At the r2SCAN level, chalcopyrite CuGaSe₂ shows a D_calc of 5.54 g/cm^3, a decomposition energy ΔE_d (compound minus competing phases) of -42 meV/atom and an atomisation energy per atom of 3.52 eV atom⁻¹. As measured, it has a density of 5.56 g/cm³ (chalcopyrite) and a cohesive energy of 3.456 eV per atom (heat of atomization).

According to DD-r2SCANH with spin-orbit coupling, Zn₂PN₃ in Cmc2₁ has a DD-r2SCANH minimum direct gap minus fundamental gap of 0.80 eV.

According to HSE06, Ba₂SbI in R3̄m has a theoretical minimum vertical gap between the valence and conduction bands of 1.60 eV.

At the r2SCAN level, Ag₂MgI₄ in I4̄2m shows a D_calc of 4.65 g/cm^3, a decomposition energy ΔE_d (compound minus competing phases) of 20 meV/atom and an atomisation energy per atom of 2.47 eV atom⁻¹.